formula, space group, method, position of the strongest infrared absorption band [1/cm], IIR of the strongest band [km/mol], sum of IR intensities [km/mol], highest infrared-active longitudinal optical mode frequency [1/cm]
BaO6, "C2/c, no. 15", r2SCAN and HSE06, 1179, 1451, 3239, 1254
CsZr2As3O12, "R-3c, no. 167", DFT (r2SCAN), 807, 6461, 18315, 995
alpha-Cu3As2O8, "P21/c, no. 14", r2SCAN and HSE06, 758, 1645, 7178, 882
Ag2AuPS4, Fmm2, DFT (r2SCAN), 563, 836, 2407, 595
Sn2HfF8, "C2/m, no. 12", r2SCAN+rVV10 and r2SCAN, 418, 969, 4481, 572
NbAg3Te4, "P-43m, no. 215", r2SCAN+rVV10 and r2SCAN, 234, 104, 148, 236
monoclinic CuBa2Si2O7, -, r2SCAN and HSE06, 906, 1824, 7831, 1048
RbBS2, "R-3c, no. 167", r2SCAN+rVV10 and r2SCAN, 880, 1074, 1368, 927
Bi2SrO4, "R-3m, no. 166", r2SCAN+rVV10 and r2SCAN, 345, 2151, 4519, 696
FeSr2O3, "Immm, no. 71", r2SCAN+U and HSE06, 327, 1052, 3670, 658
Ta3SbP6O24, "R3, no. 146", DFT (r2SCAN), 918, 9341, 49091, 1250
IrSnSr2O6, "P21/c, no. 14", r2SCAN and HSE06, 601, 1754, 8854, 739
Sn2CaO3, "Pnma, no. 62", r2SCAN+rVV10 and r2SCAN, 421, 1595, 5333, 712
SnZnCu2S4, "P-42c, no. 112", DFT (r2SCAN), 245, 413, 1713, 357
LaSeO4F, "C2/m, no. 12", DFT (r2SCAN), 790, 841, 3900, 994
Ga2La4O9, "P21/c, no. 14", DFT (r2SCAN), 282, 1389, 11562, 772
olivine-type CoMgSiO4, -, r2SCAN+U and HSE06, 859, 768, 4311, 1063
Ba4SnTe5, I4, r2SCAN+rVV10 and r2SCAN, 42, 395, 1708, 145
AlPO4, "P21, no. 4", DFT (r2SCAN), 1107, 1048, 4523, 1282
FeS2O6, "P-1, no. 2", r2SCAN+U and HSE06, 1193, 1122, 5644, 1282
Tm2O2S, "P-3m1, no. 164", DFT (r2SCAN), 390, 1665, 3439, 570
β-K2SO4-type Cs2SeO4, -, DFT (r2SCAN), 848, 486, 2106, 892
AlZn2O2N, "Cmc21, no. 36", DFT (r2SCAN), 598, 555, 3906, 852
Se2S, "C2, no. 5", r2SCAN+rVV10 and r2SCAN, 189, 37.4, 94.9, 331